DFT results

Compound, Space group, Functional, Result
AgAsIn2Se2, I-4m2, r2SCAN+rVV10, mean Bader basin volume (Ag) 23.9 Å³; mean Bader basin volume (In) 22.4 Å³; mean Bader basin volume (As) 32.4 Å³; mean Bader basin volume (Se) 32.9 Å³
L12 AlZr3, -, r²SCAN, mean Bader basin volume (Zr) 19.8 Å³; mean Bader basin volume (Al) 24.4 Å³
Rb3TaTe4, I-43m, r2SCAN+rVV10, mean Bader basin volume (Rb) 30.9 Å³; mean Bader basin volume (Ta) 19.0 Å³; mean Bader basin volume (Te) 55.3 Å³
Ba2Ag3SnBi4, P-4m2, r2SCAN+rVV10, mean Bader basin volume (Ba) 30.2 Å³; mean Bader basin volume (Ag) 24.7 Å³; mean Bader basin volume (Sn) 30.1 Å³; mean Bader basin volume (Bi) 35.1 Å³
Zr8Fe2Zn, C2/m, r²SCAN, mean Bader basin volume (Zr) 19.0 Å³; mean Bader basin volume (Fe) 21.7 Å³; mean Bader basin volume (Zn) 25.1 Å³
SeSiTe2Y4, P2/m, r2SCAN+rVV10, mean Bader basin volume (Y) 16.6 Å³; mean Bader basin volume (Si) 34.8 Å³; mean Bader basin volume (Te) 40.0 Å³; mean Bader basin volume (Se) 32.5 Å³
Ba2TaN3, C2/c, r²SCAN, mean Bader basin volume (Ba) 26.1 Å³; mean Bader basin volume (Ta) 12.3 Å³; mean Bader basin volume (N) 19.0 Å³
beta-aluminum titanate, -, r²SCAN, mean Bader basin volume (Al) 3.2 Å³; mean Bader basin volume (Ti) 7.0 Å³; mean Bader basin volume (O) 13.5 Å³
V2PdC, P63/mmc, r²SCAN, mean Bader basin volume (V) 9.0 Å³; mean Bader basin volume (Pd) 18.5 Å³; mean Bader basin volume (C) 10.3 Å³
Fe9Nb2Zr, R-3m, r²SCAN, mean Bader basin volume (Zr) 14.1 Å³; mean Bader basin volume (Nb) 15.2 Å³; mean Bader basin volume (Fe) 13.2 Å³
Gd3Zn11, Immm, r²SCAN, mean Bader basin volume (Gd) 18.3 Å³; mean Bader basin volume (Zn) 17.5 Å³
Tutton salt Tl2Mn(SO4)2·6H2O, -, r2SCAN+U+rVV10, mean Bader basin volume (Tl) 30.1 Å³; mean Bader basin volume (Mn) 10.2 Å³; mean Bader basin volume (H) 1.6 Å³; mean Bader basin volume (S) 3.6 Å³; mean Bader basin volume (O) 16.9 Å³